Simulation summary

| Crystal | System | Method | Remark | Result |
|---|---|---|---|---|
| reaction Ti(N(CH3)2)2(NH2)Cl2* → Ti(N(CH3)2)2(NH2)Cl* + Cl* on N/Ti-terminated TiN(100) | - | harmonic transition-state theory on optB88-vdW//rev-vdW-DF2 | the same calculation in rev-vdW-DF2 missed its lab check on barriers | decadic logarithm of the forward rate coefficient in s⁻¹ at 200 °C 6.7; decadic logarithm of the forward rate coefficient in s⁻¹ at 300 °C 7.8; decadic logarithm of the forward rate coefficient in s⁻¹ at 400 °C 8.5; log10 of the reverse reaction rate per site in s⁻¹ at unit coverages and 300 °C 6.4 |
| neutral Y atom interacting with a neutral Tc atom in vacuum | lowest electronic state found, head-on collision, vs. center-of-mass energy | scalar-relativistic r2SCAN | not checked against measurements; r2SCAN's free Tc atom has a configuration that isn't the lowest in CCSD(T) | distance of closest approach at 1 eV 1.713 Å; distance of closest approach at 3 eV 1.652 Å; distance of closest approach at 10 eV 1.522 Å; distance of closest approach at 30 eV 1.350 Å; distance of closest approach at 100 eV 1.121 Å; distance of closest approach at 300 eV 0.904 Å |